Calculated properties

At the r2SCAN-D4//ωB97X-D3(BJ) level, gaseous IrCl2Br (name: bromodichloroiridium) (remark: not checked against measurements) shows a vertical ionization energy of 9.20 eV and a vertical electron affinity of 2.91 eV.
At the r2SCAN-D4//ωB97X-D3(BJ) level, gaseous LaO (name: lanthanum monoxide) (remark: not checked against measurements) shows a vertical ionization energy of 5.35 eV, an adiabatic ionization energy of 5.22 eV and a vertical electron affinity of 0.83 eV.
At the ωB97M-V//ωB97X-D3(BJ) level, gaseous MoF (name: molybdenum monofluoride) (remark: not checked against measurements) shows a vertical ionization energy of 7.91 eV, an adiabatic ionization energy of 7.86 eV and a vertical electron affinity of 0.87 eV.
At the PBE0-D3(BJ)//ωB97X-D3(BJ) level, gaseous GaCl3(SMe2) (name: trichloro(dimethyl sulfide)gallium) (remark: not checked against measurements) shows a vertical ionization energy of 10.15 eV, an adiabatic ionization energy (the cation is in loosely held pieces) of 9.20 eV, an adiabatic electron affinity (the anion is in loosely held pieces) of 1.08 eV and an anion vertical detachment energy (the anion is in loosely held pieces) of 3.48 eV.
At the ωB97M-V//ωB97X-D3(BJ) level, gaseous ZnEt2(thf) (name: diethyl(tetrahydrofuran)zinc) (remark: not checked against measurements) shows a vertical ionization energy of 8.07 eV and an adiabatic ionization energy of 7.18 eV.
At the r2SCAN-D4//ωB97X-D3(BJ) level, gaseous HfF4(OMe2) (name: (dimethyl ether)tetrafluorohafnium) (remark: not checked against measurements) shows a vertical ionization energy of 11.19 eV and an adiabatic ionization energy (the cation is in loosely held pieces) of 10.08 eV.
According to r2SCAN-D4//ωB97X-D3(BJ), gaseous BMe2(NH2) (name: aminodimethylborane) (remark: this method's mean absolute error is over its lab check's limit) has a vertical ionization energy of 10.16 eV.
At the ωB97M-V//ωB97X-D3(BJ) level, gaseous TiF4 (name: titanium tetrafluoride) shows a vertical ionization energy of 15.35 eV.
According to PBE0-D3(BJ)//ωB97X-D3(BJ), gaseous CuCp(CO) (name: carbonyl(cyclopentadienyl)copper) (remark: not checked against measurements) has a vertical ionization energy of 8.02 eV and an adiabatic ionization energy of 7.85 eV.
According to r2SCAN-D4//ωB97X-D3(BJ), gaseous ScCl3(SMe2) (name: trichloro(dimethyl sulfide)scandium) (remark: not checked against measurements) has a vertical ionization energy of 9.92 eV, an adiabatic ionization energy of 9.24 eV, a vertical electron affinity of 0.36 eV, an adiabatic electron affinity of 0.83 eV and an anion vertical detachment energy of 1.36 eV.
According to r2SCAN-D4//ωB97X-D3(BJ), gaseous IrH(CO)3 (name: tricarbonylhydridoiridium) (remark: not checked against measurements) has a vertical ionization energy of 8.77 eV, an adiabatic ionization energy of 8.77 eV, a vertical electron affinity of 1.37 eV, an adiabatic electron affinity of 1.63 eV and an anion vertical detachment energy of 1.62 eV.
According to CCSD(T)//ωB97X-D3(BJ), gaseous PtO(OH) (name: hydroxooxoplatinum) (remark: not checked against measurements; spin-contaminated) has a vertical ionization energy of 10.54 eV, an adiabatic ionization energy of 9.49 eV, a vertical electron affinity of 2.27 eV and an adiabatic electron affinity of 2.79 eV.
According to CCSD(T)//ωB97X-D3(BJ), gaseous MgHCl (name: chlorohydridomagnesium) (remark: not checked against measurements) has a vertical ionization energy of 10.89 eV, an adiabatic ionization energy of 10.38 eV, an adiabatic electron affinity of 0.52 eV and an anion vertical detachment energy of 1.16 eV.
According to PBE0-D3(BJ)//ωB97X-D3(BJ), gaseous Al(allyl)2 (name: bis(allyl)aluminium) (remark: not checked against measurements) has a vertical ionization energy of 6.71 eV, an adiabatic ionization energy of 5.88 eV, a vertical electron affinity of 0.84 eV, an adiabatic electron affinity of 1.18 eV and an anion vertical detachment energy of 1.48 eV.
At the PBE0-D3(BJ)//ωB97X-D3(BJ) level, gaseous V(O)H (name: hydridooxovanadium) (remark: not checked against measurements) shows a vertical ionization energy of 8.65 eV, an adiabatic ionization energy of 8.26 eV, a vertical electron affinity of 1.22 eV, an adiabatic electron affinity of 1.31 eV and an anion vertical detachment energy of 1.41 eV.
At the PBE0-D3(BJ)//ωB97X-D3(BJ) level, gaseous AsO2I (name: iododioxoarsenic) (remark: not checked against measurements) shows a vertical ionization energy of 10.81 eV, an adiabatic ionization energy of 10.71 eV and an adiabatic electron affinity of 3.10 eV.